HSE run on Y2BiCu3O6 (C2/m) finished: mixing energy relative to YCuO₂ and BiCuO₂ in the R3̄m structure = -11.08 meV atom⁻¹
LDA run on yttrium bismuth copper oxide YBi₂Cu₃O₆ (#12) (remark: doubtful: it includes the strain energy of another functional's geometry) finished: mixing energy relative to YCuO₂ and BiCuO₂ in the R3̄m structure = -11.55 meV atom⁻¹